First-principles data

Compound & Space group & Theory & Result \\
\hline
Co3AuSb12 & R-3 & HSE06 with spin-orbit coupling & SOC-included electronic gap at the HSE06 level 0.00 eV; E_inv (HSE06, negative for inverted bands) -0.02 eV \\
Sn3Te4 & R-3m & HSE06 with spin-orbit coupling & SOC-included electronic gap at the HSE06 level 0.00 eV; HSE06 topological band gap 0.00 eV \\
Pt2Se3 & Pmmn & HSE06 with spin-orbit coupling & SOC-included electronic gap at the HSE06 level 0.00 eV; E_inv (HSE06, negative for inverted bands) 0.70 eV; HSE06 topological band gap 0.00 eV \\
Sn5Te6 & R-3m & HSE06 with spin-orbit coupling & SOC-included electronic gap at the HSE06 level 0.00 eV; HSE06 topological band gap 0.00 eV \\